Task: estimate the DFT (r2SCAN) result for Fe0.55B0.25Co0.2 amorphous alloy (remark: a learned potential made the glass).
Answer: density 7.49 g/cm^3

Task: estimate the r²SCAN+rVV10 result for amorphous Al80Y12Sc8 oxide (remark: a learned potential made the glass).
Answer: density 3.588 g/cm^3, E 146.812 GPa, average cation CN 5.017, average bond distance 1.928 Å and energy of formation -3.351 eV per atom

Task: estimate the r²SCAN+rVV10 result for a-Zr0.44Ge0.37Hf0.19Ox (remark: a learned potential made the glass; this method failed its lab check; its conductivities tend to be low).
Answer: AF thermal conductivity at 100 K 0.412 W/(m·K), AF thermal conductivity at 150 K 0.567 W/(m·K), AF thermal conductivity at 200 K 0.677 W/(m·K), AF thermal conductivity at 250 K 0.756 W/(m·K), AF thermal conductivity at 400 K 0.886 W/(m·K) and AF thermal conductivity at 500 K 0.928 W/(m·K)

Q: What does r²SCAN+rVV10 give for amorphous silicon lanthanum aluminum oxynitride (Si0.56La0.36Al0.08O1.407N0.248) (remark: a learned potential made the glass)?
A: The vibrational specific heat (harmonic, T = 500 K) is 0.588 J/(g K) and the vibrational specific heat (harmonic, T = 600 K) is 0.617 J/(g K).

Q: What does r²SCAN+rVV10 give for a-B0.52Al0.48Ox (remark: a learned potential made the glass)?
A: The density is 2.496 g/cm^3, the E is 87.173 GPa, the average cation CN is 3.792, the average bond distance is 1.627 Å and the energy of formation is -2.832 eV per atom.

Task: estimate the hybrid DFT (HSE06) result for holes trapped by the film itself in amorphous HfSiO4 (mean over sites) (remark: this method failed its lab check; a learned potential made the glass).
Answer: effective correlation energy U for charge state +1 -0.12 eV

Q: What does r²SCAN+rVV10 give for amorphous Ge18S82 (remark: a learned potential made the glass; this method failed its lab check; its conductivities tend to be low)?
A: The thermal conductivity (Allen-Feldman, 300 K) is 0.164 W/(m·K) and the thermal diffusivity (300 K) is 0.126 mm²/s.

Task: estimate the hybrid DFT (HSE06) result for a C interstitial (C_i) in a-O-Al-Mg (28.6 at.% Al and 14.3 at.% Mg, balance O) (remark: this method failed its lab check; a learned potential made the glass; often metastable).
Answer: σ of ε(+1/-2) − E_VBM over sites 0.31 eV

Task: estimate the r²SCAN+rVV10 result for a-Sb0.48Se0.47Ge0.05 (remark: a learned potential made the glass; its conductivities tend to be high).
Answer: Cahill-Pohl lower limit to the thermal conductivity at 300 K 0.27 W/(m·K), high-temperature k_min from the Cahill model 0.28 W/(m·K), longitudinal sound speed cL 2.35 km s⁻¹ and vT 1.25 km s⁻¹

Task: estimate the r²SCAN+rVV10 result for amorphous Si15Sb9Te76 (remark: a learned potential made the glass).
Answer: vibrational specific heat (harmonic, T = 500 K) 0.219 J/(g K) and vibrational specific heat (harmonic, T = 600 K) 0.220 J/(g K)

Task: estimate the r²SCAN+rVV10 result for amorphous Sb40Ge8Se52 (remark: a learned potential made the glass).
Answer: vibrational specific heat (harmonic, T = 500 K) 0.257 J/(g K) and vibrational specific heat (harmonic, T = 600 K) 0.259 J/(g K)

Q: What does hybrid DFT (HSE06) give for a Cu interstitial (Cu_i) in a-Si-N-O (40 at.% N and 20 at.% O, balance Si) (site-averaged) (remark: this method failed its lab check in oxides; a learned potential made the glass)?
A: The effective correlation energy U for charge state +1 is 2.85 eV and the effective correlation energy U for charge state 0 is -0.37 eV.